Simulation summary

Zr2Zn2In (150) (Cmmm, No. 65) | r2SCAN meta-GGA | work function φ: 4.3 eV
Mo15N16 (Cm, No. 8) | r2SCAN meta-GGA | bulk modulus B: 321 GPa
Ti3GeO8 (102) (P2/m, No. 10), against: GaAs | r2SCAN meta-GGA | semilocal IP: 7.51 eV | semilocal EA: 5.48 eV
Ta2NbIr (Fm-3m) | r2SCAN meta-GGA | elongation of the Wulff shape: 1 | flatness of the minimum-surface-energy crystal shape: 1 | average surface energy of the equilibrium crystal shape: 2.855 J m⁻² | formation energy of a 5 nm nanoparticle: -0.075 eV per atom | ECS sphericity: 0.96
CuHg2InS4 (Pmn21, No. 31), neutral Cu monovacancy (V_{Cu}) | r2SCAN meta-GGA | vacancy-induced change in total magnetic moment: 0.00 Bohr magnetons
Ca2YBiO6 (P21/c, No. 14) | r2SCAN meta-GGA | bulk modulus B: 134 GPa
MgIrO4 (P21/c, No. 14) | r2SCAN meta-GGA | net magnetic moment μ: 0.0 μB per atom
olivine-type Mg2SiSe4 | r2SCAN+rVV10 | atomic volume: 23 Å^3/atom
Hf2Pb (P63/mmc, No. 194) | r2SCAN meta-GGA | crystallographic density D_x: 14.08 g cm⁻³ | signed distance to the hull of all other phases (positive above): 76 meV atom⁻¹ | crystal binding energy relative to isolated atoms: 5.23 eV per atom | D(E_F): 0.39 per eV per atom
n = 3 Ruddlesden–Popper Sr4Ti3O10, substitutional Mg impurity at the Ti site (Mg_{Ti}) | the study of a defect (r2SCAN, against HSE06's band edges, with one trapped carrier's self-interaction removed) | mid-gap defect formation energy in the most favourable chemical-potential limit: 0.20 eV
ThNi2P2 (111) (P4/nmm, No. 129), spin polarisation off | r2SCAN meta-GGA | specific surface energy: 1.3 J m⁻²
L10 VPt | r2SCAN meta-GGA | bulk modulus B: 223 GPa
Hf2MoAl3 (R-3m) | r2SCAN meta-GGA | net magnetic moment μ: 0.0 μB per atom
RbAl2Ge2 (I4/mmm, No. 139) | r2SCAN meta-GGA | crystallographic density D_x: 3.70 g cm⁻³ | signed distance to the hull of all other phases (positive above): -31 meV atom⁻¹ | crystal binding energy relative to isolated atoms: 3.31 eV per atom | D(E_F): 0.33 per eV per atom
Ag2MgSiS4 (010) (Pmn21, No. 31) | r2SCAN meta-GGA | specific surface energy: 0.2 J m⁻²
Zr2ReIn (P4/mmm, No. 123) | r2SCAN meta-GGA | bulk modulus B: 137 GPa
K3SiTe3 (C2/m, No. 12) | HSE06 hybrid DFT | computed minimum direct energy gap: 2.88 eV | computed band-gap energy (incl. SOC): 2.54 eV
Fe2Pt3Al (C2/m, No. 12) | r2SCAN meta-GGA | site magnetic moment (max.): 3.23 Bohr magnetons | saturation magnetic polarisation J_s: 0.96 T | unsigned degree of spin polarisation at E_F: 38 % | min(E_non-FM) − E_FM: 39 meV per magnetic atom
Hg2ZnSe3 (Cc, No. 9), interstitial Cu atom (Cu_{i}) | a hydrogen-like model (on r2SCAN+rVV10's band mass) (remark: a hydrogen-like estimate) | defect donor level below the conduction band edge: 0.00 eV | ionisation energy of the defect's deepest level with respect to the closer band edge: 0.00 eV
brookite TiO2 (021) (Pbca, No. 61) | r2SCAN meta-GGA | IP: 7.7 eV [expt.: TiO2 (anatase, I41/amd): ionisation energy 7.3 eV (valence band maximum relative to vacuum)]
MgHf3N4 (I4/mmm) | RPA on RPBE's orbitals, for r2SCAN+rVV10's lowest face | surface energy in the random phase approximation: 1.76 J m⁻²
ScZr2N2 (103) (Immm, No. 71) | RPBE | DFT-RPBE adsorption energy E_ads of N: -3.45 eV
Y15VO16(O2)8 (110) (Cm, No. 8) | r2SCAN meta-GGA (remark: may be polar) | specific surface energy: 0.9 J m⁻²
CaMg2Au (Cmcm), neutral Mg vacancy, Mg-rich | r2SCAN meta-GGA | formation energy: 1.3 eV